We ran r2SCAN on Ga diffusion by exchange with a vacancy in Ni2Al3 in P-3m1, no. 164 (Ni-site substitutional–vacancy pair, vacancy also on the Ni site) (remark: this method missed its lab check; the whole cell distorts, so it may depend on the cell's size; an upper bound) and found that its Q at fixed vacancy concentration is 2.77 eV.